Computed values

formula	space group	case	method	result	measured
Ti2SiGeO8	Imm2	-1% biaxial strain in the (001) plane	PET-OMat-S (machine-learned potential)	average volume per atom 9.7 Å^3/atom	-
beta-germanium nitride	-	started as P63/m	DFT-LDA	calculated bandgap 2.76 eV	-
Hf3ZrO8	Pmm2	at 4 GPa	DFT (PBEsol)	unit cell dimension a 3.553 angstrom; lattice constant b 7.106 angstrom; c-axis lattice parameter 5.120 angstrom; calculated density 9.693 g/cm^3; mean nearest-neighbour distance 2.062 angstrom; minimum first-shell coordination distance d_min of Hf 2.060 angstrom	-
L12 TiPt3	Pm-3m	-	DFT (PBEsol)	ΔH_f -0.88 eV per atom	-
tantalum zirconium nitride (TaZr₂N₃)	I4/mmm	-	PET-OMat-S (machine-learned potential)	second-order elastic constant C44 71.45 GPa; Poisson's ratio (Voigt–Reuss–Hill average) 0.319; longitudinal acoustic velocity (polycrystalline average) 6.517 km s⁻¹; polycrystalline transverse sound velocity 3.363 km s⁻¹; Debye temperature Θ_D from the average sound velocity 494.3 K	-
zirconium titanium oxide (ZrTi₃O₈)	P-4m2	+0.75% uniaxial strain along [110]	DFT (PBEsol)	strain averaged over the two transverse directions -0.311 %	-
galena (lead sulfide)	Fm-3m	-	DFT (PBEsol)	unit cell dimension a 5.903 angstrom; calculated density 7.727 g/cm^3; mean nearest-neighbour distance 2.951 angstrom	a = 5.936 Å (halite, 298 K), density 7.5 g/cm³ (300 K)
In₆PNAs₂Sb₂	Cm	-	PET-OMat-S (machine-learned potential)	average volume per atom 28.4 Å^3/atom	-